First-principles data

LaO2 (space group I4/mmm), (211) surface / r2SCAN meta-GGA / surface energy 0.1 J/m²
ScPt₂Ga₄ (space group P6₃/mmc) / r2SCAN meta-GGA / shear modulus 29 GPa / Young's modulus 81 GPa